DFT results

monoclinic HfO₂, Sr replacing Hf, spin magnetic moments of 0 and 1 μB in charge states 0 and -1, respectively, metastable in charge state 0 | hybrid DFT (HSE06) (remark: one charge is never the lowest (negative U); such values missed their lab check) | 1D effective phonon energy ħΩ, charge 0, 0/-1 CCD 43 meV | reorganisation energy λ for q = -1, starting at the q = 0 equilibrium geometry 4.29 eV | electron–phonon coupling strength (Huang–Rhys factor) in charge state -1, from the geometry of charge state 0 140 | 1D effective phonon energy ħΩ, charge -1, 0/-1 CCD 30 meV
third transition state in the aqueous cleavage of the Si-Si bond of SiF2-Si on an edge of a ten-atom cage cut from silicon and capped with H, as on a (100) face (a cluster model of silicon) by HF2⁻, 3 further explicit waters, etchant at 1 mol/L, associative path; at this point: H transfer | B3LYP-D4/C-PCM | Si(central)–Si(leaving) bond length 3.880 Å | imaginary frequency magnitude 956 cm-1
clean Ru(0001) surface, Pt atom (in C2H6Pt; bonded to 2 C, and to 3 Ru of the surface) of reacted Pt(MeCp)Me3 (split into C2H6Pt (on Ru), C6H7 (on Ru) and CH3 (on Ru)), θ = 0.99 nm⁻² | r²SCAN on r²SCAN+rVV10 geometries (remark: other products may be lower) | net Bader charge of the platinum atom in the ground state -0.07 e | Bader charge on core-ionised Pt, counting the hole's positive charge -0.06 e | adsorbate Bader electron gain in the core-hole state (overstates charge transfer) 0.93
oxygen vacancy near the a-Al₂O₃/a-InGa₃Zn₂O₈ interface, 1.1 Å from interface 1 in a-InGa₃Zn₂O₈, coordinated by 2 Ga and 1 In | hybrid DFT (HSE06) (remark: one site in one model; one charge is only metastable; the glass itself may hold the carrier; a lower structure may be missing; this method missed its lab check; includes rebonding) | ΔQ = (Σ mi ΔR_i²)^½ between charge states +2 and 0 17.1 amu^½ Å
HfCp2Me2 adsorbed on Si(100)-(2×1), with one H on each dimer atom, adsorbed without dissociation, 0.85/nm² | r²SCAN+rVV10 | shortest nonbonded Hf···H distance between adsorbate Hf and surface H 3.29 Å | largest change in hafnium-carbon bond length on adsorption 0.012 Å
reaction Hf(N(CH3)2)2(NH2)* → Hf(N(CH3)2)2* + NH2* on Hf/N-terminated HfN(100) | harmonic transition-state theory on RPBE//rev-vdW-DF2 (remark: the program warned about an electronic state) | log10 of the forward rate constant in s⁻¹ at 200 °C 5.4 | log10 of the forward rate constant in s⁻¹ at 300 °C 6.8 | log10 of the forward rate constant in s⁻¹ at 400 °C 7.8 | log10 of the reverse rate constant in s⁻¹ at 300 °C, per site at unit coverages 8.4
atomic H on the Rh(110) surface, 1.6 H atoms/nm², most stable site | rev-vdW-DF2 | signed vertical distance of H above the clean slab's top atoms 1.10 Å | shortest H–Rh distance 1.75 Å | Bader effective charge of H -0.15 e
gaseous ReMe3, name: trimethylrhenium | binary-encounter-Bethe (BEB) theory on Hartree-Fock orbitals with an ωB97M-V threshold (remark: not checked against measurements; Hartree-Fock's electronic state may differ from DFT's) | electron-impact total ionization cross section (TICS) at 8 eV 0.231 Å² | electron-impact total ionization cross section (TICS) at 10 eV 0.670 Å² | electron-impact total ionization cross section (TICS) at 12 eV 1.38 Å² | electron-impact total ionization cross section (TICS) at 15 eV 2.95 Å² | electron-impact total ionization cross section (TICS) at 20 eV 6.55 Å² | electron-impact total ionization cross section (TICS) at 30 eV 11.2 Å²
Ta (#229), substitutional Cu (Ta site) at the 1/2⟨111⟩ dislocation of screw character, b = 1/2⟨111⟩, line direction ⟨111⟩, defect spacing of 8.5 Å along the line | DFT (PBEsol) | shortest bond length of Cu at the dislocation core 2.68 Å | Löwdin Q(Cu), core site 0.67 e | distance of the lowest-energy site from the dislocation core centre 3.1 Å | percentage excess in Voronoi volume at its preferred site in the pristine core 0.6 %
gas-phase Br-loss channel [IrOBr]⁺ → [IrO]⁺ + Br | ωB97M-V//ωB97X-D3(BJ) (remark: not checked against measurements) | energy of dissociation at 0 K 2.86 eV
Ti-substituted Pca2₁ HfO₂, 6.25% of cation sites, ε = -1% (biaxial), (111) film, Hf₃₀Ti₂O₆₄ SQS supercell, uniform P reversal, spacer and polar layers trading places | r²SCAN+rVV10 | transition-state volume per cation 34.03 Å³ | theoretical band gap (at the transition state) 3.8 eV
amorphous In-Ga-Zn oxide (In:Ga:Zn = 3:2:1), O atom (bonded to 3 In and 1 Ga at 1.85 to 2.46 Å), defect-free, quenched sample 1 | DFT (r2SCAN) (remark: such values missed their lab check; a learned potential made the glass) | ¹⁷O NMR quadrupolar coupling parameter C_Q 3.21 MHz | quadrupolar asymmetry parameter ηQ 0.25
one N atom replacing one O atom in amorphous In-Zn oxide (In:Zn atomic ratio 2:1), O site, d(O–Zn) = 1.94, 2.03 Å and d(O–In) = 2.19, 2.20 Å in the pristine structure | DFT (r2SCAN) (remark: a learned potential made the glass; not checked against measurements, and a related check on crystals missed; a single hole may be bound too weakly; one site in one model) | transition level ε(+/0) measured down from the CBM 0.40 eV | transition level ε(+/0) measured from the VBM 0.44 eV
an isolated pair of neutral S and Ru atoms, lowest electronic state found | scalar-relativistic r²SCAN | energy of the highest occupied orbital at an internuclear distance of 2 Å -5.13 eV
transition state of the gas-phase ligand exchange Ir(acac)(cod) + BH3 → IrH(cod) + BH2OC(CH3)(CHC(CH3)(O)), singlet path, step 2 of 2; acac: acetylacetonate, cod: 1,5-cyclooctadiene | ωB97X-D3(BJ) | imaginary frequency magnitude 62 cm-1 | length of the additional Ir-B bond between the two reactants 2.29 Å | Mayer bond order of the extra iridium–boron bond connecting the two reactant fragments 0.56 | overall charge on the first reactant's atoms by Hirshfeld (stockholder) partitioning 0.21 e
gaseous AlFI⁺, singlet, cation of: fluoroiodoaluminium | ωB97X-D3(BJ) | vibrational wavenumber in the harmonic approximation (mode 1 out of 4, lowest first) 145 cm-1 | vibrational wavenumber in the harmonic approximation (mode 2 out of 4, lowest first) 150 cm-1 | vibrational wavenumber in the harmonic approximation (mode 3 out of 4, lowest first) 358 cm-1 | vibrational wavenumber in the harmonic approximation (mode 4 out of 4, lowest first) 1002 cm-1
gas-phase ion-pair formation e⁻ + Cu(NHMe) → Cu⁻ + NHMe⁺ (rearranged) + e⁻ | CCSD(T)//ωB97X-D3(BJ) (remark: not checked against measurements) | thermodynamic threshold energy at 0 K 7.04 eV
rutile TiO2, (111) film at +0.5% biaxial strain, space group C2/c | DD-PBE0 on r²SCAN+rVV10 geometries (remark: not checked against measurements; its symmetry isn't settled) | theoretical band gap 3.0 eV
indium gallium oxide (amorphous, 1 In per 1 Ga), In atom (neighbours O at 2.09, 2.11, 2.16, 2.18 and 2.28 Å; H at 2.44 Å; nearest metal Ga at 3.14 Å; 2.11 Å from the defect) at an O vacancy holding two H (charge +1; as H2; the missing O was bonded to 1 In and 2 Ga; nearest metals Ga at 1.8 Å, In at 2.1 Å, Ga at 3.0 Å, Ga at 3.0 Å and Ga at 3.2 Å) | DFT (r2SCAN) (remark: not checked against measurements; a learned potential made the glass; it may ionize in a larger cell; this method's Ga and In couplings were 30 to 70% too small in two measured radicals; the isotropic part lacks core polarization; this form is never the stable one in HSE06) | isotropic hyperfine constant A_iso of ¹¹⁵In 1169 MHz | ¹¹⁵In HFCC (smallest-magnitude principal component) 1128 MHz | principal ¹¹⁵In hyperfine coupling constant of intermediate magnitude 1133 MHz | principal hyperfine parameter Aii of ¹¹⁵In (largest in magnitude) 1245 MHz
RhAl(110) slab with one Sn atom substituted at the Rh site 4.3 Å below its Al/Rh-terminated surface | r²SCAN+rVV10 on rescaled rev-vdW-DF2 geometries (remark: the same calculation in rev-vdW-DF2 missed its lab check on pure metals) | energy to substitute tin for rhodium, with solid α-tin and solid rhodium as reservoirs 4.74 eV
P-4m2 phase of Si₃Ge with aluminum substituted for 3.12% of its germanium atoms (3.8×10²⁰ dopants per cm³), ordered alloy supercell, periodic charge-neutral doping, pristine r2SCAN lattice constants, SOC not included | HSE06 on r²SCAN geometries (remark: this method missed its lab check) | plasma effective mass of holes (undoped host, rigid bands, same carrier density) 0.331 m_0 | bare plasma energy for the same number of holes in the rigid bands of the undoped host 1.25 eV
HfO₂ in the tetragonal P42/nmc structure with Yb replacing 12.5% of the cations, charge-balanced by vacancies on 3.12% of the O sites, zero stress, one Hf₂₈Yb₄O₆₂ special quasirandom structure (SQS) | r²SCAN+rVV10 (remark: the tetragonal cell is distorted, and is tetragonal only on average) | effective coordination number of Yb 7.6 | average bond length of Yb 2.292 Å | effective coordination number of Hf 6.8 | average bond length of Hf 2.137 Å | effective coordination number of O 3.5 | average bond length of O 2.154 Å
Ti (#194), substitutional P solute on the Ti site at the (0001) deformation fault (I2) | DFT (r2SCAN) | magnetic moment of the phosphorus atom on the lattice site closest to the fault 0.00 μB
clean W(110) surface, reaction [C2H6N]* + HfCpCl3 → Cl* + [C2H6N]Hf(C5H5)Cl2 (HfCpCl3 = trichloro(cyclopentadienyl)hafnium) at a full inhibitor layer of bis(dimethylamino)dimethylsilane (bound by SiMe2(NMe2)2 → SiC4H12N* + C2H6N*; 1.3 per nm²), lateral cell area: 1.48 nm² | optB88-vdW//r²SCAN+rVV10 (remark: not checked against measurements; a higher saddle may lie on the way; from a constrained structure, not a true saddle; the top may be a constrained point on the way into the layer) | ETS relative to the separated reactants 1.32 eV
amorphous Al₂O₃ surface with an OH density of 7.2 nm⁻², inhibitor layer of hexamethyldisilazane (bound by SiMe3(NHSiMe3) + H* → SiC3H9* + SiC3H11N), lateral cell area: 1.11 nm² | HSE06-D3(BJ)//r²SCAN+rVV10 (remark: r2SCAN+rVV10 missed its lab check on layers' densities and losses; one patch of a glass that a learned potential made; the slab has a lower form; this layer may not form) | differential reaction energy per molecule between coverages of 0 and 0.9 nm⁻² -0.97 eV | differential reaction energy per molecule between coverages of 0.9 and 1.8 nm⁻² -1.02 eV | differential reaction energy per molecule between coverages of 1.8 and 2.7 nm⁻² -0.83 eV | differential reaction energy per molecule between coverages of 2.7 and 3.6 nm⁻² -0.14 eV
gas-phase dissociation B(OMe) → B + OCH3 | CCSD(T)//ωB97X-D3(BJ) (remark: not checked against measurements) | ΔE_diss(0 K) 6.21 eV
rearranged form of amorphous SiO2 with F, one impact of a neutral 5 eV H atom, target at 0 K, bombarded at normal incidence, line of incidence 0.56 Å from F (1.4 Å below the surface) and 0.92 Å from Si (2.3 Å below), depth zero at the highest host atom, negative on the vacuum side | r²SCAN molecular dynamics (remark: one trajectory, not a mean; a learned potential made the glass) | projectile KE after 0.3 fs 5.02 eV | projectile KE after 2.3 fs 4.96 eV | projectile KE after 4.4 fs 4.53 eV | projectile KE after 6.7 fs 2.64 eV | projectile KE after 8.6 fs 1.13 eV | projectile KE after 10.3 fs 1.96 eV
gas-phase ligand exchange between TiF₄ and Al(N(CH₃)₂)3 to form Ti(N(CH₃)₂)F₃ and Al(N(CH₃)₂)2F | ωB97M-V//ωB97X-D3(BJ) (remark: not checked against measurements) | reaction enthalpy ΔHr (298 K) -31.0 kJ mol⁻¹ | Gibbs free energy of reaction at 100 °C and 1 bar -46.8 kJ mol⁻¹ | Gibbs free energy of reaction at 200 °C and 1 bar -50.8 kJ mol⁻¹ | Gibbs free energy of reaction at 300 °C and 1 bar -54.8 kJ mol⁻¹ | Gibbs free energy of reaction at 400 °C and 1 bar -58.7 kJ mol⁻¹
atomic F adsorbed on fluorinated monoclinic ZrO2(001), with 7.5 bridging F per nm², θ = 0.93 nm⁻² | RPBE-D3//r²SCAN+rVV10 (remark: not checked against measurements) | adsorption energy, negative when adsorption is favourable -1.92 eV | E_ads (vs. ½ F₂) -0.94 eV
rutile-type TiO₂–GeO₂ superlattice with (100) interfaces, m = 3 and n = 1 cation layers, stress σ = 0, SG P2/m, parent rutile basis | r²SCAN+rVV10 (remark: not checked against measurements) | a-axis length 4.551 Å | unit cell parameter b 4.545 Å | length of lattice vector c 2.926 Å | formula-unit volume 30.26 Å³ | maximum angular distortion of the unit cell from 90° 0.3 deg
gas-phase reaction Te(NEtMe)2 → Te(NHMe)(NEtMe) + C2H4 | transition-state theory on CCSD(T)//PBE0-D3(BJ) (remark: not checked against measurements) | log10[k∞(200 °C)/s⁻¹] -15.6 | log10[k∞(300 °C)/s⁻¹] -10.5 | log10[k∞(400 °C)/s⁻¹] -7.0
methanol adsorbed on clean Co(0001), adsorbed without dissociation, 1.19/nm² | rev-vdW-DF2 | shortest O-Co bond length between adsorbate and surface 2.15 Å